crystal; space group; functional; result
hollandite-type Ir4KO8; #12; DFT-r2SCAN; "states at the Fermi level per eV per atom of its element (Ir 5d) 0.56; states at the Fermi level per eV per atom of its element (O 2p) 0.17"
CeCuSn; P63mc; DFT-r2SCAN; "electrons per atom (filled shells, Sn 5s) 1.4; band centre from the Fermi level (filled shells, Sn 5s) -7.58 eV; electrons per atom (filled shells, Sn 5p) 3.1; band centre from the Fermi level (filled shells, Sn 5p) -2.17 eV"
Ca4PbS5; C2/m; DFT-r2SCAN; distance to the next valence band 0.49 eV
tetragonal ordered Zr0.8Ti0.2N; #87; DFT-r2SCAN; "unscreened plasma energy of free electrons 7.57 eV; least unscreened plasma energy over polarisations 7.31 eV; lowest plasmon 3.17 eV; width of clear window above plasmon 0.00 eV; plasmonic quality −ε1/ε2 at 633 nm 4.6; sunlight absorbed by an opaque piece 17 %"
rhombohedral Y8NTe4Se3; #166; r2SCAN+rVV10; resistivity times mean free path along worst axis 95.6 ×10⁻¹⁶ Ω m²
orthorhombic Ir5Ba2B4; #69; DFT-r2SCAN; "colour CIELAB (L*) 74; colour CIELAB (a*) 3; colour CIELAB (b*) 7; colour CIELAB (C*) 8"
SrGa2Sn2; I4/mmm; DFT-r2SCAN; calculated band gap 0.00 eV
rhombohedral ordered K0.5Na0.5CaCl3; #146; r2SCAN+rVV10 shifted to the HSE06 gap; "refractive index at long wavelengths 1.62; electronic permittivity 2.62; refractive index at 589 nm 1.64; birefringence at long wavelengths 0.005; birefringence at 589 nm 0.006; Abbe number 47"
Cs2PdNp3O12; R-3m; DFT-r2SCAN; net magnetic moment 0.00 μB/atom
Na4Ca2SiP4; Cc; DFT-r2SCAN; "electron density of states mass 0.38 m_e; effective density of conduction states at 300 K 6e+18 per cm³; distance to the next conduction band 0.90 eV; hole mass 1.4 m_e; hole density of states mass 2.2 m_e; effective density of valence states at 300 K 8.4e+19 per cm³"
orthorhombic Ga6ZnSr5S15; #40; DFT-r2SCAN; band centre from the valence band top (filled shells, S 3p) -1.88 eV
cubic LuLiK2Cl6; #225; r2SCAN+rVV10; "mean Bader basin volume (K) 23.2 Å³; mean Bader basin volume (Li) 3.5 Å³; mean Bader basin volume (Lu) 12.8 Å³; mean Bader basin volume (Cl) 32.3 Å³"